Calculated properties

Crystal	Space group	Theory	Mean density of states in a window of roughly ±0.2 eV centred on E$_{F}$ [states/eV per atom]	Mean Fermi velocity ⟨v$_{F}$⟩ [10⁵ m/s]
B33 ZrNi	Cmcm	LDA	0.685	3.223